Computed values

DFT (LDA) run on ZrSSe (C2/m), sheet, 1 layer finished: conduction band minimum below the vacuum level = 5.4 eV